compound	symmetry	system	functional	remark	result
the aqueous cleavage of the Si-Si bond of Si(OH)2-Si on an edge of a ten-atom cage cut from silicon and capped with H, as on a (100) face (a cluster model of silicon) by water (helped by H3PO4)	-	3 further explicit waters, etchant at 1 mol/L, associative path	ωB97M-V/C-PCM//B3LYP-D4	this method missed its lab check	Gibbs free energy barrier at 25 °C (largest rise from the reactants or any preceding minimum) 92.5 kJ/mol; log10 of the per-bond transition state theory rate in s⁻¹ at 25 °C in 1 M etchant -3.4
EtSH adsorbed on hydroxylated tetragonal SrTiO3(001), SrO-ended, with 3.3 OH that bridge two Sr and 3.3 lattice OH per nm²	-	not dissociated, surface concentration 0.83E14 cm-2	r2SCAN+rVV10	the real surface's reconstruction is left out; the surface is metastable, as it has a lower form; at best metastable, as a reacted form is lower in r2SCAN+rVV10	sum of the net atomic Bader charges over the adsorbate -0.06 e; vacuum energy level shift on adsorption 0.03 eV
amorphous InGaO_x (In/Ga = 1/5)	-	O atom (bonded to 1 In and 2 Ga; 3.95 Å from the defect) at an O vacancy (charge +2; the missing O was bonded to 1 In and 2 Ga; nearest metals Ga at 2.4 Å, Ga at 2.6 Å, In at 2.6 Å, In at 3.0 Å and Ga at 3.1 Å)	DFT-r2SCAN	not checked against measurements; a learned potential made the glass; includes a lasting rearrangement of the glass; without the cell's charged background, about 0.2 eV higher per unit of positive charge; with the core hole its sign may differ	initial-state O 1s core-level shift (CLS) from the mean O binding energy in the defect-free film -0.05 eV; initial-state O 1s core-level binding energy shift relative to the same atom in the defect-free structure -0.69 eV
OH/H-terminated GaAs(110) (one OH on each surface Ga, one H on each surface As)	-	band of the O-H stretch of weakly hydrogen-bonded OH bonded to Ga (one mode per cell) at the reacting site after the step O-H* + MoO2Cl2 → O-MoO2Cl* + HCl, computational cell 1.4 nm² in area	DFT-PBEsol	not checked against measurements; the product may have lower forms	surface-normal component of the infrared intensity per cell 0.0 km/mol
gaseous ZnMe(OSiMe3)	-	name: methyl(trimethylsiloxo)zinc	binary-encounter-Bethe (BEB) theory on G0W0 levels//ωB97X-D3(BJ)	not checked against measurements	electron energy E$_{max}$ at peak ionization cross section 77 eV
F diffusion along the coincidence interface of Rh(111) with Si-terminated 3C-SiC(111)	-	matched at 4:3 surface cells, rotated by 30°, SiC strained by 0.7% and 0.7%	RPBE	the same calculation in r2SCAN missed its lab check; an idealized interface	relative stability of substitutional F (energy above the lowest-energy F state there) 0.00 eV; energy of substitutional F paired with an Rh-site vacancy, relative to the lowest-energy F state there 0.22 eV; energy of F in the interstitial position above its ground-state configuration there 1.33 eV
zinc blende Zn0.67Mg0.33O with Ge on 4.17% of the cation sites and compensating vacancies on 4.17% of the cation sites	-	stress-free, one quasi-random Zn28Mg16Ge2O48 cell	r2SCAN+rVV10	not checked against measurements	energy difference from the wurtzite phase, E − E$_{wurtzite}$ 43.9 meV per formula unit
Co	P6$_{3}$/mmc	strained along the (11$\bar{2}$0) plane normal, no lateral cell relaxation	DFT-PBEsol	past the first instability in PBEsol	interatomic distance for the most elongated Co–Co neighbor pair under 60% tensile strain 3.932 Å
Ta impurity in the Σ27 (115)/[1$\bar{1}$0] symmetrical tilt grain boundary of fcc Cu	-	Cu substitutional site, 0.3 Å off the boundary plane, 1 solute/1.00 nm²	DFT-r2SCAN	this method missed its lab check	energy of the segregated solute minus that of the solute on a substitutional site in bulk Cu -0.02 eV
surface reaction SiH$_{2}$Cl$_{2}$* → SiHCl$_{2}$* + H* over IrSi(011), Si-terminated, axes b < a < c, with a preadsorbed Ir density of 19.1 per nm²	-	slab area 1.57 × 10⁻¹⁴ cm² per cell	optB88-vdW//rev-vdW-DF2	the same calculation in rev-vdW-DF2 missed its lab check on clean surfaces' barriers; the saddle is mainly another motion than the bond's breaking	TS energy vs. gas-phase reactant -0.67 eV
H loss from SiH$_{3}$N(CH$_{3}$)$_{2}$* to give SiH$_{2}$N(CH$_{3}$)$_{2}$* and H* on the Si-terminated (112) facet of tetragonal-phase WSi$_{2}$ already carrying 14.5 F adatoms per nm²	-	slab area 1.24 × 10⁻¹⁴ cm² per cell	r2SCAN+rVV10//rev-vdW-DF2	the same calculation in rev-vdW-DF2 missed its lab check on clean surfaces' barriers; the layer has a lower arrangement that the search missed; the surface itself rearranges; the layer rearranges into a higher form than its reference, and a lower one may exist; may include a further rebuilding of the surface; any barrier to entering the layer is left out	TS energy vs. gas-phase reactant -0.09 eV
InCl3 adsorbed on bare monoclinic HfO2(-111)	-	coverage 0.76 per nm², intact	rev-vdW-DF2//r2SCAN+rVV10	not checked against measurements; counts from the monomer, though the vapour can be largely dimers	binding energy to the surface (negative if bound) -2.54 eV
AlN	-	(C$_{\mathrm{N}}$–Y$_{\mathrm{Al}}$) defect complex, charge +3, atom: Y with 4 N at 2.15 to 2.95 Å and 1 C at 2.42 Å, part of the defect	PBEsol ΔSCF on r2SCAN geometries	such values missed their lab check, which had only other elements; an unsure alignment	Y 3d core-level binding energy shift relative to substitutional Y on the Al site in charge state 0 1.88 eV
a-As$_{2}$Se$_{3}$	-	one H2 molecule, at the bottleneck of one simulation cell, centered 1.98 Å from the nearest atom of the unperturbed glass, shortest guest–host contact H···Se 2.56 Å	transition-state theory on r2SCAN+rVV10	not checked against measurements; a learned potential made the glass; uncertain by an order of magnitude or more; a real film may be far more permeable	decadic logarithm of the gas permeability coefficient in mol·m⁻¹·s⁻¹·Pa⁻¹ for that cell at infinite dilution and 25 °C -23.4; decadic logarithm of the gas permeability coefficient in mol·m⁻¹·s⁻¹·Pa⁻¹ for that cell at infinite dilution and 200 °C -19.5; decadic logarithm of the gas permeability coefficient in mol·m⁻¹·s⁻¹·Pa⁻¹ for that cell at infinite dilution and 400 °C -17.5
atomic H adsorbed on Co/Si-terminated CoSi(100) precovered with 1.3 iPr-amd per nm²	-	1.56 nm² cell, iPr-amd: N,N'-diisopropylacetamidinate	RPBE//rev-vdW-DF2	the same calculation in rev-vdW-DF2 missed its lab check on clean surfaces; the clean surface's cell may differ in width	coverage-induced change in adsorption energy from the clean surface (positive if weaker) 0.04 eV
interstitial C defect in the near-interface region of a SiO$_{2}$/4H-SiC(1$\bar{1}$00) stack	-	6.2 Å into 4H-SiC from interface 2, configuration with 1 C + 2 Si neighbours in the +2 state and 4 Si neighbours in the -2 state	DFT-HSE06	one site in one model; the defect moves or rebonds away from this site; its depth differs with its charge; this method missed its lab check; includes rebonding	vertical -1-to--2 level measured from the valence band maximum of 4H-SiC 3.42 eV; Franck-Condon relaxation energy in charge state -2 after the vertical transition from -1 0.50 eV; vertical -2-to--1 level measured from the valence band maximum of 4H-SiC 2.33 eV; Franck-Condon relaxation energy in charge state -1 after the vertical transition from -2 0.59 eV; 1D configuration coordinate offset ΔQ, charge states -1/-2 12.7 amu^½ Å